First-principles data

With r2SCAN, we obtain for NbAuB (Cmcm, orthorhombic) a ρλ product along the least favorable axis of 24.0 ×10⁻¹⁶ Ω m². Calculations on C24H26Cl2N4O12 (P2/c) with r2SCAN+rVV10 yield an average C Bader charge of 0.48 e, an average H Bader charge of 0.41 e, an average O Bader charge of -1.26 e, an average N Bader charge of -1.38 e and an average Cl Bader charge of -0.76 e. Calculations on TiNi2Pt8 (C2/m, monoclinic) with r2SCAN yield a closest Ni–Pt contact distance of 2.64 angstrom and a closest Ti–Pt contact distance of 2.70 angstrom. With r2SCAN, we obtain for Ruddlesden–Popper Sr2FeO3F an average iron spin moment with its induced spin polarisation included of 4.69 Bohr magnetons. With r2SCAN+rVV10, we obtain for TlPdInCl6 (P312, trigonal) an unsigned on-site spin magnetic moment (Pd, w/ SOC) of 1.23 Bohr magnetons. With r2SCAN, we obtain for Y2Fe6Co6P7 (P-6, hexagonal) a saturation magnetization of 0.17 T and a spin polarization P at the Fermi energy of 68 %. Calculations on SrCu(CO3)2 (P-1, triclinic) with r2SCAN yield a Cu local moment of 0.70 Bohr magnetons. Calculations on Ba3AgNb2O9 (C2/m, monoclinic) with r2SCAN yield a maximum spin moment within an atomic sphere of 0.47 Bohr magnetons. Calculations on NaAu3HfTe4 (P-43m, cubic) with r2SCAN+rVV10 yield a closest Hf–Te contact distance of 2.72 angstrom, a closest Au–Te contact distance of 2.78 angstrom and a closest Na–Te contact distance of 2.90 angstrom. With r2SCAN, we obtain for Zn4SiS6 (Cc, monoclinic) an average Zn Bader charge of 0.99 e, an average Si Bader charge of 2.78 e and an average S Bader charge of -1.12 e. With r2SCAN, we obtain for Y2FeIrAl4 (Amm2, orthorhombic) an average Y Bader charge of 1.63 e, an average Fe Bader charge of -2.50 e, an average Ir Bader charge of -4.24 e and an average Al Bader charge of 0.87 e. Calculations on Sc3ZrIr (C2/m, monoclinic) with r2SCAN yield a Fermi-level DOS projected onto Sc 3d orbitals (per eV per Sc atom) of 0.72, a Fermi-level DOS projected onto Zr 4d orbitals (per eV per Zr atom) of 1.35 and a Fermi-level DOS projected onto Ir 5d orbitals (per eV per Ir atom) of 0.31.